Within r2SCAN+rVV10, WMo$_3$Te$_2$Se$_6$ (space group P3m1) (at 600 K) is found to have a median free path (heat carriers) of 55 nm, a median speed (heat carriers) of 2.6 km/s and a median lifetime (heat carriers) of 17 ps.
Gd$_3$BiO$_7$ (space group P$\bar{1}$) (at 300 K) was studied in DFT-r2SCAN, where its median free path (heat carriers) equals 60 nm, its median speed (heat carriers) equals 2.8 km/s and its median lifetime (heat carriers) equals 16 ps.
Within DFT-r2SCAN, PdSnF$_6$ (space group P$\bar{3}$1c) (at 600 K) is found to have a median free path (heat carriers) of 9.3 nm, a median speed (heat carriers) of 2.0 km/s and a median lifetime (heat carriers) of 4.2 ps.
Within r2SCAN+rVV10, ordered Hg$_{0.5}$Zn$_{0.5}$Se (space group Cm) (at 300 K) is found to have a median free path (heat carriers) of 8.2 nm, a median speed (heat carriers) of 1.6 km/s and a median lifetime (heat carriers) of 4.1 ps.
Within r2SCAN+rVV10, In$_5$As$_3$Se$_3$ (space group Pmm2) (at 300 K) is found to have a median free path (heat carriers) of 28 nm, a median speed (heat carriers) of 1.5 km/s and a median lifetime (heat carriers) of 23 ps.
Within r2SCAN+U, Sr$_6$FeIr$_2$O$_{12}$ (space group C2/m) (at 300 K) is found to have a median free path (heat carriers) of 28 nm, a median speed (heat carriers) of 3.0 km/s and a median lifetime (heat carriers) of 7.1 ps.
Within DFT-r2SCAN, RbAsO$_2$ (space group Pbcm) (at 300 K) is found to have a median free path (heat carriers) of 9.5 nm, a median speed (heat carriers) of 2.2 km/s and a median lifetime (heat carriers) of 4.7 ps.
Within DFT-r2SCAN, SrMgP$_2$O$_7$ (space group P2$_1$/c) (at 300 K) is found to have a median free path (heat carriers) of 17 nm, a median speed (heat carriers) of 3.0 km/s and a median lifetime (heat carriers) of 6.0 ps.
Within DFT-r2SCAN, Ba$_2$Cu$_7$(AsO$_4$)$_6$ (space group P$\bar{1}$) (at 300 K) is found to have a median free path (heat carriers) of 30 nm, a median speed (heat carriers) of 2.5 km/s and a median lifetime (heat carriers) of 11 ps.
AgMg2GaSe4 (space group I-42m) (at 300 K) was studied in r2SCAN+rVV10, where its median free path (heat carriers) equals 59 nm, its median speed (heat carriers) equals 1.8 km/s and its median lifetime (heat carriers) equals 30 ps.
Within DFT-r2SCAN, alpha-PbO2-type SnO2 (space group Pbcn) (at 300 K) is found to have a median free path (heat carriers) of 94 nm, a median speed (heat carriers) of 3.3 km/s and a median lifetime (heat carriers) of 26 ps.
Within r2SCAN+rVV10, La$_2$ZnS$_4$ (space group Pnma) (at 300 K) is found to have a median free path (heat carriers) of 51 nm, a median speed (heat carriers) of 1.9 km/s and a median lifetime (heat carriers) of 21 ps.